Calculated properties

According to PBE+D3(BJ), a two-dimensional structure of 4H-SnS2 (5-layer) has a computed direct band gap of 1.498 eV. Experimentally, bulk SnS2 (CdI2 type (C6), P-3m1) has a smallest direct gap of 2.88 eV (direct transition, optical absorption).

According to HSE06@PBE, a two-dimensional structure of trigonal In2SeS [P3m1, #156] (3-layer) has a computed direct band gap of 1.591 eV.

According to PW91, a (110) slab of chalcopyrite GaCuSe2 [I-42d, #122] (3.9-Å-thick slab) has a computed direct band gap of 2.005 eV. Experiment gives bulk GaCuSe2 (chalcopyrite, I-42d) a band gap of 1.68 eV.

At the HSE06@PBE level, the (010) surface of NaNO2 [Imm2] (13.7 Å film) shows a computed direct band gap of 3.925 eV. In experiments on bulk NaNO2 (Imm2), the optical gap is 3.14 eV (single crystal, 298 K, approximate, optical absorption edge).

According to HSE06@PBE, the (11-20) surface of CaZn2As2 [P-3m1] (8.4 Å film) has a computed direct band gap of 1.537 eV.

According to HSE03, a (11-20) slab of rhombohedral Al5PAs4 [R3m, #160] (8.0-Å-thick slab) has a computed direct band gap of 1.970 eV.

According to HSE06, the (11-20) surface of SnSi2 [P-3m1] (6.2 Å film, hydrogen-capped) has a computed direct band gap of 2.120 eV.

At the HSEsol level, a two-dimensional structure of monoclinic SnZrS4 [P2/m, #10] (layer count 1) shows a computed direct band gap of 1.727 eV.